DFT results

the gas-phase silylation Rh(C2H4)2(acac) + SiH4 → Rh(C2H4)2(SiH3) + Hacac, Hacac: acetylacetone (enol), acac: acetylacetonate by PBE0-D3(BJ)//ωB97X-D3(BJ) (remark: not checked against measurements) → molar reaction enthalpy Δ_rH at T = 298 K 52.6 kJ mol⁻¹